Computed values

PET-OMAD-S (machine-learned potential) gives Ca2 Li1 N1 Te1 (space group P4/mmm) an average volume per atom of 19.6 Å³/atom.
DFT-r2SCAN gives Bi2 Ca2 S1 Sr2 (space group I4/mmm) a theoretical VBM–CBM gap of 1.12 eV.